{"formula": "CsK6Lu7Hf5O24", "sg": "C2/m", "xc": "r2SCAN meta-GGA", "average surface energy of the equilibrium crystal shape [J/m²]": 0.35, "percentage of total facet area from the dominant form in the equilibrium morphology [%]": 72, "flatness of the Wulff construction": 4.98, "Wulff shape elongation": 1.18, "Wulff shape sphericity Ψ": 0.57, "formation energy of a 5 nm nanoparticle [eV/atom]": -3.174}